LiAm$_{2}$RuO$_{6}$ (P2$_{1}$/c)
functional: DFT-r2SCAN
average volume per atom: 11.7 Å³ per atom

CsCeFeSe3 (Cmcm)
functional: r2SCAN+rVV10
E$_{F}$-referenced center of mass of the occupied Fe 3d partial DOS: -3.59 eV
electron occupation of the 4p subshell per selenium atom: 4.8
E$_{F}$-referenced center of mass of the occupied Se 4p partial DOS: -2.96 eV

La$_{2}$Y$_{6}$Mg (Pnnm)
functional: DFT-r2SCAN
net magnetization: 0.00 Bohr magnetons per atom

Zr$_{3}$CoSn$_{2}$ (Pnma)
functional: DFT-r2SCAN
average volume per atom: 20.9 Å³ per atom